Computed values

Crystal; Space group; System; Functional; Result; expt.
ThCr2Si2-type LaCo2P2; I4/mmm; external pressure of 6 GPa; PBEsol; magnetic moment 0.2 μB per atom; LaCo2P2 (I4/mmm) at ambient pressure: saturation moment per atom 0.16 μB
Sr2MnO3; Immm; -0.5% uniaxial strain parallel to [010]; PBEsol; "density of states within about 0.2 eV of the Fermi level 0.185 states/eV per atom; spin polarisation near the Fermi level -22.95 %; largest spin moment on one atom 2.718 μB; energy relative to the unstrained cell 0.225 meV/atom; uniaxial stress, positive in tension -1.060 GPa"; -